Computed values

* CaF<sub>2</sub>(110) (Fm-3m)/SnO<sub>2</sub>(110) (P4<sub>2</sub>/mnm) interface, fit 2: r2SCAN+rVV10 work of separation 1.06 J/m², shortest distance across 2.02 Å, interface dipole -2.14 eV
* Ta<sub>5</sub>N<sub>6</sub>(0001) (P6<sub>3</sub>/mcm)/Te<sub>4</sub>O<sub>9</sub>(0001) (R-3) interface: r2SCAN+rVV10 shortest distance across 2.08 Å, interface dipole -0.308 eV
* 4H-SiC–amorphous Mg<sub>0.6</sub>Al<sub>0.4</sub>O<sub>1.2</sub> interface: r²SCAN (remark: a learned potential made the glass) insulator density 2.82 g/cm³, insulator's optical permittivity 2.71
* Ar(110) (Fm-3m)/YPtSb(110) (F-43m): r2SCAN+rVV10 with HSE06 band edges valence offset (film less substrate) -7.90 eV, conduction offset (film less substrate) 1.87 eV